DFT results

Crystal, Symmetry, System, Method, Remark, Result
otherwise adsorbate-free Si(001)-(2×1), -, "reaction H* + H* → H2(g) (recombinative desorption) at the two atoms of one dimer (Ge-H and Ge-H), 2.36 nm² supercell", r2SCAN+rVV10, this method missed its lab check on barriers; a higher saddle may lie on the way; other bonds change too; the surface rearranged as it relaxed, activation barrier 2.02 eV; reverse reaction barrier relative to the adsorbed product state 0.77 eV
diamond-cubic germanium, -, "defect pair of a single vacancy and Bi on a lattice site (VGe–BiGe), total spin moment of 2 μB in the -1 charge state and 1 μB in the -2 charge state", HISS + one-dimensional multiphonon theory with HSE06 coupling, "the spin is unsure; from an extrapolated curve; other routes probably dominate; such values missed their lab check badly, and real capture can be far faster", "direct nonradiative multiphonon hole capture cross section at T = 300 K, initial charge state -2 7.2e-22 cm²"
clean (110) surface of tungsten, -, "F atom (bonded to 3 W of the surface) of reacted MoF6 (split into F4Mo (on W) and 2 × F (on W)), surface coverage 0.88 nm⁻²", r2SCAN ΔSCF on r2SCAN+rVV10 geometries, "its lab check passed, but had no case like this; other products may be lower", "F 1s BE (vs. E_F, one-point calibration to experiment) 684.80 eV"
a shorted capacitor of tetragonal (P4mm) BaTiO3 (001) between Pt(001) electrodes, -, "13 cation planes thick, ending in BaO, fcc Pt strained to fit the film, abrupt single-domain model", RPBE on r2SCAN+rVV10 geometries, the same calculation in HSE06 missed its lab check, E_C − E_F at the interface that the polarisation points away from 0.50 eV; φ_Bn at the interface where P points from the film into the electrode 0.87 eV; Schottky barrier for holes Φ_Bp (P away from the contact) 1.42 eV; Schottky barrier for holes Φ_Bp (P toward the contact) 1.05 eV
the gas-phase dissociative electron attachment e⁻ + NbOF → NbO + F⁻, -, -, B2GP-PLYP-D3(BJ)//ωB97X-D3(BJ), not checked against measurements, thermodynamic threshold energy at 0 K 2.44 eV
the gas-phase dissociative ionization e⁻ + BCl2(OSiH3) → BCl(OSiH3) + Cl⁺ + 2 e⁻, -, -, B2GP-PLYP-D3(BJ)//ωB97X-D3(BJ), not checked against measurements, thermodynamic threshold energy at 0 K 17.94 eV
"bare Si(100), with buckled dimers (p(2×2))", -, "Zr atom (bonded to 4 N, and to 2 Si of the surface) of intact adsorbed Zr(NMe2)4, coverage 0.85 per nm²", r2SCAN ΔSCF on r2SCAN+rVV10 geometries, "not checked against measurements; less sure, as electrons probably drifted into a level that the hole pulls down; less sure for a transition metal in a compound", core-level Zr 3d5/2 binding-energy shift (relative to Zr bonded to 4 N in gaseous Zr(NMe2)4) 0.51 eV; final-state (screening) part of the Zr 3d5/2 shift (relative to Zr bonded to 4 N in gaseous Zr(NMe2)4) -2.23 eV
ruthenium (Ru), P6₃/mmc, "exchange of a solute Hf atom with a neighboring Ru vacancy, jump distance 2.64 Å, fractional displacement (0.33, 0.67, 0.5)", PBEsol, not checked against measurements, activation barrier for the jump 0.61 eV